Computed values

Q: What does r2SCAN meta-GGA give for tin on the antimony site (Sn_Sb) in Ga₂Al₂P₃Sb [Amm2, No. 38] (1 out of 4) (remark: doubtful)?
A: The net spin moment of the cell is 0.257 μB and the largest spin moment on one atom is 0.045 μB.